Relaxed structures from a DFT study of Al(CH3CH(CH2)CH3)3 adsorbed on Al/Ni-terminated NiAl(110) precovered with 1.8 PF3 per nm²

They can include metastable forms and reference structures, such as a clean host or a free molecule. Learned potentials proposed many of the starting structures, and made any amorphous part.

A slab (Al57C12F9H27Ni56P3), relaxed in rev-vdW-DF2 with the first 56 atoms held:
164
Lattice="14.112 0 0 -4.704 11.6418 0 0 0 27.5" pbc="T T F"
Ni 0 0 6
Ni 7.056 0 6
Al 4.704 0.832 6
Al 11.76 0.832 6
Ni 2.352 1.663 6
Ni 9.408 1.663 6
Al 0 2.495 6
Al 7.056 2.495 6
Ni 4.704 3.326 6
Ni 11.76 3.326 6
Al 2.352 4.158 6
Al 9.408 4.158 6
Ni 0 4.989 6
Ni 7.056 4.989 6
Al -2.352 5.821 6
Al 4.704 5.821 6
Ni 2.352 6.652 6
Ni 9.408 6.652 6
Al 0 7.484 6
Al 7.056 7.484 6
Ni -2.352 8.316 6
Ni 4.704 8.316 6
Al 2.352 9.147 6
Al 9.408 9.147 6
Ni 0 9.979 6
Ni 7.056 9.979 6
Al -2.352 10.81 6
Al 4.704 10.81 6
Ni 3.528 0 8.037
Ni 10.584 0 8.037
Al 1.176 0.832 8.037
Al 8.232 0.832 8.037
Ni 5.88 1.663 8.037
Ni 12.936 1.663 8.037
Al 3.528 2.495 8.037
Al 10.584 2.495 8.037
Ni 1.176 3.326 8.037
Ni 8.232 3.326 8.037
Al -1.176 4.158 8.037
Al 5.88 4.158 8.037
Ni 3.528 4.989 8.037
Ni 10.584 4.989 8.037
Al 1.176 5.821 8.037
Al 8.232 5.821 8.037
Ni -1.176 6.652 8.037
Ni 5.88 6.652 8.037
Al 3.528 7.484 8.037
Al 10.584 7.484 8.037
Ni 1.176 8.316 8.037
Ni 8.232 8.316 8.037
Al -1.176 9.147 8.037
Al 5.88 9.147 8.037
Ni -3.528 9.979 8.037
Ni 3.528 9.979 8.037
Al 1.176 10.81 8.037
Al 8.232 10.81 8.037
Ni 2.35 1.672 10.019
Ni 9.412 1.653 10.012
Al 7.062 2.486 10.04
Ni 4.714 3.331 10.031
Ni 0.002 4.997 10.022
Ni 7.054 4.981 10.027
Ni 2.348 6.65 10.047
Ni -2.349 8.315 10.016
Ni 4.703 8.306 10.023
Al -2.345 10.807 10.038
Ni -0.006 0.016 10.055
Al 4.704 0.838 10.065
Al 11.775 0.843 10.089
Al -0.015 2.492 10.098
Ni 11.762 3.329 10.134
Al 2.355 4.158 10.055
Al 9.424 4.162 10.094
Al 4.705 5.812 10.056
Al 11.748 5.811 10.097
Ni 9.408 6.645 10.129
Al 0.01 7.499 10.065
Al 7.071 7.492 10.096
Al 2.349 9.139 10.053
Al 9.394 9.131 10.089
Ni 0.027 10 10.097
Ni 7.063 9.965 10.067
Al 4.689 10.799 10.064
Ni 2.329 11.614 10.096
Ni 3.536 0.003 11.97
Ni 5.892 1.673 11.96
Ni 1.226 3.346 11.984
Ni 8.181 3.284 11.978
Ni 3.526 4.981 11.985
Ni 5.842 6.621 11.979
Ni -1.117 6.686 11.982
Ni 1.222 8.353 12.024
Ni 3.44 9.921 12.023
Ni -3.498 10.013 11.959
Ni 5.861 11.597 11.965
Al 1.232 0.835 12.117
Al 10.533 2.432 12.115
Al -1.119 4.211 12.127
Al 8.167 5.78 12.116
Al 10.65 7.515 12.119
Al 5.822 9.135 12.133
Al 8.237 10.82 12.084
Al 8.242 0.814 12.159
Al 3.548 2.498 12.187
Al 5.865 4.146 12.221
Al 1.185 5.827 12.189
Al 3.541 7.458 12.154
Al -1.178 9.141 12.164
Ni 12.959 1.688 12.271
Ni 10.572 4.974 12.254
Ni 8.231 8.3 12.263
Al 1.141 10.854 12.53
H -1.015 11.586 14.124
P 13.13 1.654 14.345
P 10.431 4.873 14.325
P 8.274 8.472 14.335
Al 2.496 9.387 14.393
H 2.355 6.082 14.482
H 6.221 0.483 14.617
H 4.588 10.997 14.688
C 1.03 11.134 14.71
H -1.045 9.221 14.935
F 0.229 0.878 15.035
F 7.979 9.877 15.025
F 10.491 3.466 15.067
F 9.114 5.376 15.063
H 0.601 7.77 15.09
F 9.613 8.175 15.138
H 4.9 9.324 15.105
C -0.46 11.33 15.064
F 11.984 1.043 15.247
F -0.791 3.009 15.151
F 11.472 5.623 15.249
F 7.297 7.62 15.243
C 4.165 10.143 15.244
H 4.398 7.122 15.387
C 1.644 7.891 15.43
H 4.469 1.806 15.544
C 2.296 6.504 15.513
C -1.118 10.076 15.629
H 1.495 10.732 15.64
H -2.187 10.252 15.825
H 0.412 5.474 15.921
C 4.065 0.887 15.999
C 3.729 6.544 16.044
H 4.15 5.53 16.129
H 3 1.054 16.224
H 1.863 4.514 16.316
C 1.435 5.531 16.325
H 7.671 0.74 16.4
H 1.572 8.299 16.463
H 9.432 0.915 16.552
H -0.639 9.768 16.573
C 4.055 10.501 16.746
C 8.556 0.366 16.937
H 4.595 0.723 16.952
H 3.759 7.009 17.045
H 6.198 10.541 17.113
H 3.186 9.979 17.2
H 1.363 5.862 17.374
H 5.452 8.954 17.417
C 5.301 10.04 17.513
H 8.437 0.622 18.001
H 5.223 10.283 18.584

A slab (Al57C12F9H27Ni56P3), relaxed in rev-vdW-DF2 with the first 56 atoms held:
164
Lattice="14.112 0 0 -4.704 11.6418 0 0 0 27.5" pbc="T T F"
Ni 0 0 6
Ni 7.056 0 6
Al 4.704 0.832 6
Al 11.76 0.832 6
Ni 2.352 1.663 6
Ni 9.408 1.663 6
Al 0 2.495 6
Al 7.056 2.495 6
Ni 4.704 3.326 6
Ni 11.76 3.326 6
Al 2.352 4.158 6
Al 9.408 4.158 6
Ni 0 4.989 6
Ni 7.056 4.989 6
Al -2.352 5.821 6
Al 4.704 5.821 6
Ni 2.352 6.652 6
Ni 9.408 6.652 6
Al 0 7.484 6
Al 7.056 7.484 6
Ni -2.352 8.316 6
Ni 4.704 8.316 6
Al 2.352 9.147 6
Al 9.408 9.147 6
Ni 0 9.979 6
Ni 7.056 9.979 6
Al -2.352 10.81 6
Al 4.704 10.81 6
Ni 3.528 0 8.037
Ni 10.584 0 8.037
Al 1.176 0.832 8.037
Al 8.232 0.832 8.037
Ni 5.88 1.663 8.037
Ni 12.936 1.663 8.037
Al 3.528 2.495 8.037
Al 10.584 2.495 8.037
Ni 1.176 3.326 8.037
Ni 8.232 3.326 8.037
Al -1.176 4.158 8.037
Al 5.88 4.158 8.037
Ni 3.528 4.989 8.037
Ni 10.584 4.989 8.037
Al 1.176 5.821 8.037
Al 8.232 5.821 8.037
Ni -1.176 6.652 8.037
Ni 5.88 6.652 8.037
Al 3.528 7.484 8.037
Al 10.584 7.484 8.037
Ni 1.176 8.316 8.037
Ni 8.232 8.316 8.037
Al -1.176 9.147 8.037
Al 5.88 9.147 8.037
Ni -3.528 9.979 8.037
Ni 3.528 9.979 8.037
Al 1.176 10.81 8.037
Al 8.232 10.81 8.037
Ni 2.35 1.672 10.019
Ni 9.411 1.653 10.012
Al 7.062 2.486 10.039
Ni 4.714 3.331 10.03
Ni 0.001 4.997 10.022
Ni 7.053 4.982 10.027
Ni 2.347 6.65 10.046
Ni -2.349 8.315 10.016
Ni 4.703 8.307 10.023
Al -2.345 10.807 10.038
Ni -0.007 0.017 10.055
Al 4.703 0.839 10.064
Al 11.775 0.843 10.089
Al -0.015 2.492 10.098
Ni 11.762 3.33 10.134
Al 2.355 4.158 10.055
Al 9.424 4.162 10.094
Al 4.705 5.812 10.055
Al 11.748 5.811 10.097
Ni 9.408 6.645 10.128
Al 0.01 7.499 10.065
Al 7.071 7.492 10.096
Al 2.348 9.139 10.052
Al 9.394 9.131 10.088
Ni 0.027 10 10.098
Ni 7.063 9.965 10.067
Al 4.688 10.799 10.064
Ni 2.329 11.615 10.096
Ni 3.534 0.004 11.969
Ni 5.892 1.675 11.959
Ni 1.226 3.346 11.983
Ni 8.18 3.284 11.978
Ni 3.526 4.982 11.984
Ni 5.841 6.621 11.979
Ni -1.118 6.686 11.982
Ni 1.223 8.354 12.024
Ni 3.438 9.922 12.022
Ni -3.499 10.014 11.958
Ni 5.86 11.597 11.965
Al 1.23 0.836 12.117
Al 10.533 2.432 12.114
Al -1.119 4.211 12.127
Al 8.167 5.78 12.115
Al 10.65 7.515 12.119
Al 5.822 9.136 12.134
Al 8.236 10.82 12.083
Al 8.242 0.814 12.161
Al 3.547 2.5 12.185
Al 5.864 4.147 12.221
Al 1.185 5.827 12.188
Al 3.541 7.458 12.15
Al -1.179 9.141 12.163
Ni 12.957 1.688 12.27
Ni 10.571 4.974 12.254
Ni 8.23 8.3 12.262
Al 1.139 10.857 12.527
H -1.011 11.606 14.107
P 13.121 1.649 14.344
P 10.428 4.872 14.324
P 8.273 8.47 14.334
Al 2.473 9.371 14.387
H 2.296 6.071 14.465
H 6.238 0.476 14.627
H 4.551 10.985 14.712
C 1.027 11.136 14.707
H -1.069 9.25 14.941
F 0.218 0.873 15.037
F 7.979 9.874 15.025
F 10.488 3.465 15.066
F 9.111 5.374 15.062
H 0.557 7.77 15.073
F 9.612 8.17 15.136
H 4.893 9.306 15.063
C -0.462 11.354 15.053
F 11.973 1.036 15.241
F -0.802 3.002 15.153
F 11.47 5.622 15.249
F 7.295 7.617 15.24
C 4.147 10.106 15.244
H 4.346 7.105 15.37
C 1.599 7.882 15.416
H 4.49 1.832 15.51
C 2.241 6.49 15.497
C -1.136 10.113 15.626
H 1.478 10.716 15.636
H -2.204 10.302 15.816
H 0.354 5.468 15.907
C 4.073 0.923 15.973
C 3.677 6.522 16.025
H 4.096 5.506 16.098
H 3.008 1.106 16.189
H 1.801 4.502 16.301
C 1.378 5.52 16.309
H 1.528 8.289 16.449
H 7.629 0.637 16.508
H 9.389 0.84 16.631
H -0.665 9.809 16.576
C 4.055 10.407 16.76
H 4.595 0.763 16.931
C 8.532 0.26 17.011
H 3.711 6.978 17.029
H 6.203 10.475 17.094
H 3.204 9.853 17.207
H 5.492 8.863 17.347
H 1.308 5.852 17.359
C 5.323 9.942 17.487
H 8.43 0.472 18.087
H 5.258 10.14 18.569

A slab (Al57C12F9H27Ni56P3), relaxed in rev-vdW-DF2 with the first 56 atoms held:
164
Lattice="14.112 0 0 -4.704 11.6418 0 0 0 27.5" pbc="T T F"
Ni 0 0 6
Ni 7.056 0 6
Al 4.704 0.832 6
Al 11.76 0.832 6
Ni 2.352 1.663 6
Ni 9.408 1.663 6
Al 0 2.495 6
Al 7.056 2.495 6
Ni 4.704 3.326 6
Ni 11.76 3.326 6
Al 2.352 4.158 6
Al 9.408 4.158 6
Ni 0 4.989 6
Ni 7.056 4.989 6
Al -2.352 5.821 6
Al 4.704 5.821 6
Ni 2.352 6.652 6
Ni 9.408 6.652 6
Al 0 7.484 6
Al 7.056 7.484 6
Ni -2.352 8.316 6
Ni 4.704 8.316 6
Al 2.352 9.147 6
Al 9.408 9.147 6
Ni 0 9.979 6
Ni 7.056 9.979 6
Al -2.352 10.81 6
Al 4.704 10.81 6
Ni 3.528 0 8.037
Ni 10.584 0 8.037
Al 1.176 0.832 8.037
Al 8.232 0.832 8.037
Ni 5.88 1.663 8.037
Ni 12.936 1.663 8.037
Al 3.528 2.495 8.037
Al 10.584 2.495 8.037
Ni 1.176 3.326 8.037
Ni 8.232 3.326 8.037
Al -1.176 4.158 8.037
Al 5.88 4.158 8.037
Ni 3.528 4.989 8.037
Ni 10.584 4.989 8.037
Al 1.176 5.821 8.037
Al 8.232 5.821 8.037
Ni -1.176 6.652 8.037
Ni 5.88 6.652 8.037
Al 3.528 7.484 8.037
Al 10.584 7.484 8.037
Ni 1.176 8.316 8.037
Ni 8.232 8.316 8.037
Al -1.176 9.147 8.037
Al 5.88 9.147 8.037
Ni -3.528 9.979 8.037
Ni 3.528 9.979 8.037
Al 1.176 10.81 8.037
Al 8.232 10.81 8.037
Ni 2.354 1.674 10.027
Ni 9.411 1.656 10.019
Ni 4.705 3.325 10.045
Ni 0.003 4.992 10.027
Ni 7.05 4.976 10.027
Ni 2.342 6.655 10.032
Ni -2.342 8.316 10.031
Ni 0.002 9.971 10.03
Ni 7.049 9.985 10.024
Ni 14.095 0.02 10.081
Al 4.708 0.831 10.059
Al 11.776 0.845 10.093
Al -0.014 2.489 10.098
Al 7.054 2.486 10.055
Ni 11.76 3.328 10.13
Al 2.355 4.165 10.058
Al 9.422 4.165 10.096
Al 4.7 5.821 10.058
Al 11.75 5.812 10.101
Ni 9.427 6.635 10.084
Al 0.003 7.484 10.058
Al 7.053 7.482 10.055
Ni 4.688 8.332 10.085
Al 9.41 9.148 10.054
Al 2.364 9.154 10.103
Al -2.352 10.811 10.054
Al 4.689 10.798 10.095
Ni 2.372 11.623 10.078
Ni 3.529 0.002 11.985
Ni 5.876 1.664 11.988
Ni 1.22 3.342 11.981
Ni 8.187 3.326 11.982
Ni 3.529 4.971 11.99
Ni 5.854 6.644 11.983
Ni -1.141 6.689 11.986
Ni 1.153 8.306 11.99
Ni 8.252 8.294 11.98
Ni -3.52 9.998 11.979
Ni 5.882 11.622 11.972
Al 1.227 0.83 12.134
Al 10.531 2.458 12.123
Al -1.121 4.204 12.128
Al 8.171 5.829 12.13
Al 1.133 10.82 12.138
Al 8.233 10.754 12.148
Al 8.228 0.873 12.161
Al 3.54 2.486 12.204
Al 5.868 4.158 12.208
Al 1.187 5.82 12.223
Al 3.511 7.429 12.154
Al 10.604 7.536 12.15
Al 5.932 9.115 12.157
Al -1.181 9.165 12.208
Ni 12.943 1.663 12.262
Ni 10.579 4.996 12.259
Ni 3.533 9.968 12.262
P 13.038 1.615 14.342
P 10.457 5.004 14.338
P 3.529 9.998 14.331
H 0.523 8.663 15.036
F 0.078 0.797 15.071
H 2.441 2.615 15.109
F 10.28 3.637 15.125
F 9.284 5.787 15.069
F 2.229 10.594 15.095
H 3.888 0.464 15.22
F 11.834 1.038 15.187
F -0.882 2.964 15.155
H 3.929 3.595 15.168
F 11.641 5.582 15.212
H -0.355 7.137 15.246
F 3.616 8.665 15.186
F 4.596 10.821 15.156
H 5.334 1.478 15.26
H -1.623 9.996 15.453
H -2.529 8.478 15.667
C 3.169 3.091 15.789
C 0.19 7.926 15.788
C 4.588 0.975 15.911
H 1.091 7.475 16.235
C -1.92 9.232 16.192
H 2.631 3.869 16.357
C 3.808 2.043 16.706
C -0.692 8.592 16.845
H -2.564 9.727 16.936
H 2.023 0.825 16.981
Al 0.862 11.316 17.063
H 7.619 1.16 17.284
H 4.519 2.577 17.365
H -1.062 7.785 17.509
C 2.735 1.403 17.593
C 0.112 9.586 17.704
H 3.307 11.145 17.734
C 7.263 0.305 17.893
H 2.165 2.162 18.151
H 0.953 9.046 18.18
H 3.169 0.708 18.333
H -0.524 9.904 18.558
H 6.53 2.725 19.015
C 7.288 0.706 19.38
H 5.282 1.553 19.505
H 8.309 1.059 19.629
C 6.33 1.862 19.669
H 2.961 10.317 20.098
H 1.251 10.798 20.15
C 2.282 11.16 20.297
H 6.409 2.202 20.713
H 2.387 11.439 21.357

A slab (Al57C12F9H27Ni56P3), relaxed in rev-vdW-DF2 with the first 56 atoms held:
164
Lattice="14.112 0 0 -4.704 11.6418 0 0 0 32.5" pbc="T T F"
Ni 0 0 6
Ni 7.056 0 6
Al 4.704 0.832 6
Al 11.76 0.832 6
Ni 2.352 1.663 6
Ni 9.408 1.663 6
Al 0 2.495 6
Al 7.056 2.495 6
Ni 4.704 3.326 6
Ni 11.76 3.326 6
Al 2.352 4.158 6
Al 9.408 4.158 6
Ni 0 4.989 6
Ni 7.056 4.989 6
Al -2.352 5.821 6
Al 4.704 5.821 6
Ni 2.352 6.652 6
Ni 9.408 6.652 6
Al 0 7.484 6
Al 7.056 7.484 6
Ni -2.352 8.316 6
Ni 4.704 8.316 6
Al 2.352 9.147 6
Al 9.408 9.147 6
Ni 0 9.979 6
Ni 7.056 9.979 6
Al -2.352 10.81 6
Al 4.704 10.81 6
Ni 3.528 0 8.037
Ni 10.584 0 8.037
Al 1.176 0.832 8.037
Al 8.232 0.832 8.037
Ni 5.88 1.663 8.037
Ni 12.936 1.663 8.037
Al 3.528 2.495 8.037
Al 10.584 2.495 8.037
Ni 1.176 3.326 8.037
Ni 8.232 3.326 8.037
Al -1.176 4.158 8.037
Al 5.88 4.158 8.037
Ni 3.528 4.989 8.037
Ni 10.584 4.989 8.037
Al 1.176 5.821 8.037
Al 8.232 5.821 8.037
Ni -1.176 6.652 8.037
Ni 5.88 6.652 8.037
Al 3.528 7.484 8.037
Al 10.584 7.484 8.037
Ni 1.176 8.316 8.037
Ni 8.232 8.316 8.037
Al -1.176 9.147 8.037
Al 5.88 9.147 8.037
Ni -3.528 9.979 8.037
Ni 3.528 9.979 8.037
Al 1.176 10.81 8.037
Al 8.232 10.81 8.037
Ni 2.359 1.664 10.031
Ni 4.704 3.325 10.045
Ni 11.758 3.321 10.025
Ni 7.062 4.986 10.046
Ni 9.403 6.649 10.027
Ni 2.36 6.667 10.031
Ni 4.695 8.316 10.033
Ni 0.006 9.984 10.03
Ni 2.349 11.631 10.036
Al 4.709 0.834 10.056
Al 11.749 0.821 10.095
Ni 9.422 1.638 10.083
Al 0.006 2.501 10.051
Al 7.058 2.493 10.064
Al 9.405 4.148 10.055
Al 2.353 4.162 10.06
Ni -0.016 5.013 10.086
Al -2.342 5.829 10.096
Al 4.706 5.819 10.063
Al -0.011 7.48 10.099
Al 7.049 7.475 10.054
Ni -2.348 8.319 10.127
Al 2.352 9.149 10.059
Al 9.421 9.153 10.092
Ni 7.035 9.98 10.062
Al -2.361 10.802 10.1
Al 4.714 10.817 10.105
Ni -4.688 11.63 10.073
Ni 3.568 0.043 11.98
Ni 5.86 1.669 11.992
Ni 12.969 1.662 11.972
Ni 8.231 3.323 11.99
Ni 1.185 3.352 11.985
Ni 3.553 4.988 11.992
Ni 10.546 4.966 11.98
Ni 5.873 6.623 11.991
Ni 1.219 8.331 11.99
Ni 8.186 8.291 11.973
Ni 3.504 9.96 11.991
Al 8.174 0.845 12.146
Al 1.197 0.886 12.149
Al -1.185 4.111 12.145
Al 1.237 5.821 12.139
Al 10.53 7.447 12.116
Al -1.117 9.192 12.126
Al 8.218 10.8 12.092
Al 3.522 2.513 12.209
Al 10.591 2.523 12.161
Al 5.89 4.146 12.204
Al 8.222 5.812 12.219
Ni -1.169 6.651 12.247
Al 3.541 7.476 12.22
Al 5.859 9.088 12.152
Al 1.181 10.818 12.229
Ni -3.512 9.983 12.262
Ni 5.854 11.634 12.269
P -1.105 6.592 14.326
P -3.621 10.015 14.339
P 5.818 11.606 14.351
F 9.193 0.355 15.123
F 0.052 5.8 15.073
F -2.313 5.981 15.137
F 10.301 8.66 15.142
F 6.099 10.256 15.134
F 9.326 10.816 15.064
F 11.506 0.883 15.178
F -0.959 7.939 15.153
F -2.43 10.594 15.202
H 9.511 6.794 17.026
H 1.256 4.986 17.335
H 9.787 5.06 17.309
C 9.475 6 17.79
H 3.345 6.459 17.831
H -2.139 7.308 17.833
H -1.97 5.572 17.934
H 8.427 5.887 18.111
H 2.007 3.708 18.321
H 0.996 7.369 18.329
C 1.359 4.596 18.361
C -2.249 6.46 18.539
H 0.358 4.258 18.683
H 4.017 5.156 18.845
C 3.355 6.037 18.85
H 9.997 8.488 18.928
C 10.391 6.35 18.969
C 1.933 5.672 19.288
C 1.017 6.915 19.34
H 3.795 6.791 19.519
C 9.924 7.646 19.637
H 10.303 5.536 19.714
Al -0.851 6.605 19.929
H 8.876 7.577 19.966
H 1.484 7.674 19.996
H 1.999 5.243 20.306
H 10.536 7.893 20.518
H -0.063 4.025 21.119
C -1.251 6.443 21.86
H -2.28 6.068 22.018
C -0.322 4.118 22.187
H -1.337 3.709 22.319
H -1.253 7.471 22.279
H 0.759 5.947 22.491
H 0.374 3.477 22.749
C -0.268 5.572 22.665
C -0.538 5.647 24.171
H -1.554 5.282 24.396
H -0.467 6.682 24.535
H 0.176 5.035 24.744
